Calculated properties

r²SCAN predicts that rock-salt TiC (space group Fm-3m) has a net magnetic moment μ of 0.00 μ_B/atom. r²SCAN+rVV10 predicts that Bi2PN (space group P-62m) has a volume of 25.5 Å³ per atom.